tetragonal strontium titanate (#140), point defect Cu_Ti, charge -1, spin 1, about C1 symmetry, nucleus: Sr with 12 O at 2.67 to 2.87 Å, 3.34 Å from the atom with the most spin, mean of 6 alike; r2SCAN on HSE06 geometries (remark: some of the distortion may be the host's own; the isotropic part lacks core polarization); isotropic ⁸⁷Sr hyperfine coupling a 0.85 MHz; axial ⁸⁷Sr hyperfine coupling b (A∥ = a + 2b) -0.04 MHz